First-principles data

Within HSE06, O_i near the SiO2/4H-SiC interface, polar (0001) and (000-1) faces (7.2 Å from interface 1 into the 4H-SiC, Si-face (0001) 4H-SiC in contact with SiO2, 1×C + 2×Si bonds for Q = +2, 4×Si bonds for Q = -2) (remark: one site in one model; its depth differs with its charge; this method missed its lab check) is found to have an isotropic C-13 hyperfine coupling of the atom with the most spin at charge state +1 of 74.2 MHz.